Simulation summary

crystal	case	method	remark	result
gaseous NiCl2⁺	doublet, cation of: nickel dichloride	ωB97X-D3(BJ)	a ground state's spin is unsure	Ni partial atomic charge (Hirshfeld) 0.79 e; partial charge per Cl atom (Hirshfeld) 0.10 e; Ni Hirshfeld spin population 1.64; Hirshfeld N_α − N_β for each Cl atom -0.32
gaseous Ni(CO)(PMe3)⁺	doublet, cation of: carbonyl(trimethylphosphine)nickel	ωB97X-D3(BJ)	-	Ni partial atomic charge (Hirshfeld) 0.26 e; Hirshfeld charge on the CO ligand 0.23 e; Hirshfeld charge on the trimethylphosphine ligand 0.52 e; Ni Hirshfeld spin population 0.98; sum of Hirshfeld spin populations on C and O of the carbonyl ligand 0.00; Hirshfeld spin density on the trimethylphosphine ligand 0.01
gaseous NiCl2(PH3)	name: dichloro(phosphine)nickel	ωB97X-D3(BJ)	-	Ni partial atomic charge (Hirshfeld) 0.27 e; partial charge per Cl atom (Hirshfeld) -0.29 e; total Hirshfeld charge q of the PH3 moiety 0.31 e; Ni Hirshfeld spin population 1.61; Hirshfeld N_α − N_β for each Cl atom 0.14; Hirshfeld spin population on the PH₃ ligand 0.12
gaseous NiMe⁻	triplet, anion of: methylnickel	ωB97X-D3(BJ)	a ground state's spin is unsure	Ni partial atomic charge (Hirshfeld) -0.55 e; Hirshfeld charge of the methyl ligand -0.45 e; Ni Hirshfeld spin population 1.86; net Hirshfeld spin population (α − β) on Me 0.14
gaseous NiCl2	name: nickel dichloride	ωB97X-D3(BJ)	-	Ni partial atomic charge (Hirshfeld) 0.41 e; partial charge per Cl atom (Hirshfeld) -0.20 e; Ni Hirshfeld spin population 1.64; Hirshfeld N_α − N_β for each Cl atom 0.18
gaseous Ni(CO)2(NMe3)	name: dicarbonyl(trimethylamine)nickel	ωB97X-D3(BJ)	-	Ni partial atomic charge (Hirshfeld) -0.06 e; sum of the C and O Hirshfeld charges in each carbonyl ligand -0.09 e; Hirshfeld charge on the trimethylamine ligand 0.24 e
gaseous NiCl⁻	triplet, anion of: nickel monochloride	ωB97X-D3(BJ)	a ground state's spin is unsure	Ni partial atomic charge (Hirshfeld) -0.48 e; Cl partial atomic charge (Hirshfeld) -0.52 e; Ni Hirshfeld spin population 1.93; Cl Hirshfeld spin population 0.07
gaseous Ni(NMe2)⁺	triplet, cation of: (dimethylamido)nickel	ωB97X-D3(BJ)	-	Ni partial atomic charge (Hirshfeld) 0.63 e; Hirshfeld (stockholder) charge on the dimethylamido moiety 0.37 e; Ni Hirshfeld spin population 1.11; Hirshfeld spin pop. on NMe2 0.89
gaseous Ni(CO)3⁻	doublet, anion of: tricarbonylnickel	ωB97X-D3(BJ)	-	Ni partial atomic charge (Hirshfeld) -0.23 e; sum of the C and O Hirshfeld charges in each carbonyl ligand -0.26 e; Ni Hirshfeld spin population 0.13; Hirshfeld spin population on each CO ligand 0.29
gaseous Ni(iPr-amd)⁻	singlet, rearranged, anion of: (N,N'-diisopropylacetamidinato)nickel	ωB97X-D3(BJ)	lacks the spin-orbit correction	Ni partial atomic charge (Hirshfeld) -0.34 e
gaseous Ni(CO)3(thf)⁺	doublet, cation of: tricarbonyl(tetrahydrofuran)nickel	ωB97X-D3(BJ)	-	Ni partial atomic charge (Hirshfeld) 0.15 e; sum of the C and O Hirshfeld charges in each carbonyl ligand 0.17 e; Hirshfeld charge on the tetrahydrofuran ligand 0.32 e; Ni Hirshfeld spin population 0.92; Hirshfeld spin population on each CO ligand 0.00; Hirshfeld spin population on the tetrahydrofuran ligand 0.04
gaseous Ni(O2CH)	name: (formato)nickel	ωB97X-D3(BJ)	-	Ni partial atomic charge (Hirshfeld) 0.34 e; Hirshfeld charge on the formato ligand -0.34 e; Ni Hirshfeld spin population 0.94; Hirshfeld spin population on the formato ligand 0.06
gaseous NiF3	name: nickel trifluoride	ωB97X-D3(BJ)	-	Ni partial atomic charge (Hirshfeld) 0.72 e; lowest F Hirshfeld atomic charge -0.25 e; most positive fluorine Hirshfeld atomic charge -0.23 e; Ni Hirshfeld spin population 2.15; lowest spin population on an individual fluorine atom from Hirshfeld analysis 0.28; highest Hirshfeld-partitioned spin population at a single F center 0.29